* LaAuCuGaSn [Pma2], superlattice with 2/2 periodicity: PBEsol formation energy -0.6 eV/atom